Calculated properties

SbAs3Te6 (space group No. 11), point defect Si_As (site 1 of 3), 1/12 substitution; r²SCAN+D3(BJ); lattice parameter a: 11.96 Å; lattice constant b: 4.069 Å; c lattice constant: 13.28 Å; average distance from the dopant site to its 6 nearest neighbors: 2.776 Å; relative change in mean atomic volume: -0.436 %
ZrS (space group P4/nmm), Na substituting for Zr, 1 in 16; DFT (r2SCAN); lattice parameter a: 3.622 Å; c lattice constant: 5.528 Å; average distance from the dopant site to its 6 nearest neighbors: 2.667 Å; relative change in mean atomic volume: 0.754 %
CdCN2 (space group No. 166), point defect Pt_Cd, 1/16 substitution; hybrid DFT (HSE06); lattice parameter a: 3.561 Å; c lattice constant: 14.46 Å; average distance from the dopant site to its 6 nearest neighbors: 2.301 Å; relative change in mean atomic volume: -0.677 %
La2RhPt3Si4 (space group No. 115), point defect Ni_Si (site 3 of 3), doped with 25% nickel; DFT (r2SCAN); lattice parameter a: 4.221 Å; c lattice constant: 10.09 Å; average distance from the dopant site to its 5 nearest neighbors: 2.568 Å; relative change in mean atomic volume: -0.472 %
Cu3Nb2O8 (space group No. 2), point defect Au_Cu (site 1 of 2), 1/6 substitution; DFT (r2SCAN) (remark: not the ground state); lattice parameter a: 5.280 Å; lattice constant b: 5.475 Å; c lattice constant: 6.061 Å; average distance from the dopant site to its 4 nearest neighbors: 1.986 Å; relative change in mean atomic volume: 3.329 %
γ-TiAl (space group No. 123), point defect Na_Ti, 1/16 substitution; DFT (r2SCAN); lattice parameter a: 2.832 Å; c lattice constant: 4.056 Å; average distance from the dopant site to its 12 nearest neighbors: 2.895 Å; relative change in mean atomic volume: 1.306 %
LaY3O6 (space group No. 146), point defect Sr_La, 1/4 substitution; DFT (r2SCAN); lattice parameter a: 5.894 Å; c lattice constant: 15.19 Å; average distance from the dopant site to its 6 nearest neighbors: 2.545 Å; relative change in mean atomic volume: 0.172 %
CoPt2Ni4 (space group No. 12); DFT-PBEsol; lattice parameter a: 8.459 Å; lattice constant b: 2.614 Å; c lattice constant: 7.574 Å; calculated density: 13.60 g/cm^3; average nearest-neighbor distance ⟨d_NN⟩: 2.485 Å; lattice angle β of the conventional cell: 94.57 degrees
ScNiZn4 (space group No. 51); DFT (r2SCAN); lattice parameter a: 7.067 Å; lattice constant b: 3.948 Å; c lattice constant: 6.450 Å
Ag2HgSnTe4 (space group No. 121), point defect Cd_Hg, 1/4 substitution; DFT (r2SCAN); lattice parameter a: 6.513 Å; c lattice constant: 12.86 Å; average distance from the dopant site to its 4 nearest neighbors: 2.873 Å; relative change in mean atomic volume: -0.043 %
chalcopyrite CdSnP2 (space group I-42d, tetragonal), substitutional Re on the Sn site, 1 in 10; DFT (r2SCAN); lattice parameter a: 5.907 Å; c lattice constant: 11.55 Å; average distance from the dopant site to its 4 nearest neighbors: 2.286 Å; relative change in mean atomic volume: -1.265 %
In3Al3P5Sb (space group No. 156); DFT (r2SCAN); lattice parameter a: 4.084 Å; c lattice constant: 20.25 Å
GaAl3PAs3 (space group No. 25); DFT (r2SCAN); lattice parameter a: 3.978 Å; lattice constant b: 7.959 Å; c lattice constant: 5.616 Å
LaPt3Sn (space group P2), Bi substituting for Sn, 1 in 6; DFT (r2SCAN); lattice parameter a: 4.178 Å; lattice constant b: 6.177 Å; c lattice constant: 4.185 Å; average distance from the dopant site to its 5 nearest neighbors: 2.723 Å; relative change in mean atomic volume: 0.707 %
Ag4TeO4S (space group No. 198), point defect I_S, 1/4 substitution; DFT (r2SCAN); lattice parameter a: 8.791 Å; average distance from the dopant site to its 4 nearest neighbors: 1.889 Å; relative change in mean atomic volume: 1.675 %
RbCrCl3 (space group C2/c); hybrid DFT (HSE06) (remark: not the ground state); lattice parameter a: 12.43 Å; lattice constant b: 7.132 Å; c lattice constant: 12.98 Å; calculated density: 2.830 g/cm^3; average nearest-neighbor distance ⟨d_NN⟩: 2.579 Å; lattice angle β of the conventional cell: 96.05 degrees
ScTlTe2 (space group R-3m), Sb substituting for Te, 1 in 14; DFT (r2SCAN); lattice parameter a: 4.270 Å; c lattice constant: 23.94 Å; average distance from the dopant site to its 3 nearest neighbors: 2.939 Å; relative change in mean atomic volume: -1.086 %
CdMn2Br6 (space group C2/m); r²SCAN+rVV10; lattice parameter a: 16.86 Å; lattice constant b: 3.890 Å; c lattice constant: 7.737 Å; calculated density: 4.705 g/cm^3; average nearest-neighbor distance ⟨d_NN⟩: 2.700 Å; lattice angle β of the conventional cell: 102.5 degrees
TaSe2, point defect Cl_Se in a sheet, 1/24 substitution; DFT (r2SCAN); lattice parameter a: 3.463 Å; out-of-plane distance between the outermost atoms: 3.372 Å; average distance from the dopant site to its 3 nearest neighbors: 2.598 Å; relative change in area per atom: -0.279 %
LaMnOTe2 (space group C2/m), Sb substituting for Te (3-fold site), 1 in 12; DFT (r2SCAN) (remark: not the ground state); lattice parameter a: 12.30 Å; lattice constant b: 4.121 Å; c lattice constant: 9.166 Å; average distance from the dopant site to its 3 nearest neighbors: 2.796 Å; relative change in mean atomic volume: -0.511 %
Ta4CoP (space group No. 97); DFT (r2SCAN); lattice parameter a: 6.112 Å; c lattice constant: 4.929 Å
Cd4HgS2Se3 (space group Cm); DFT-PBEsol (remark: doubtful: the k-mesh, or the interpolation on it, may be too coarse); lattice parameter a: 7.338 Å; lattice constant b: 4.246 Å
NiCuAl2 (space group Fm-3m); DFT (r2SCAN); lattice parameter a: 5.809 Å; calculated density: 5.970 g/cm^3; average nearest-neighbor distance ⟨d_NN⟩: 2.516 Å; shortest interatomic distance: 2.516 Å
tetragonal BaTiO3, point defect S_O (next to 1 Ti), doped with 8.33% sulfur; hybrid DFT (HSE06); lattice parameter a: 3.971 Å; c lattice constant: 4.363 Å; mean dopant–nearest-neighbour distance: 2.330 Å; relative change in mean atomic volume: 6.985 %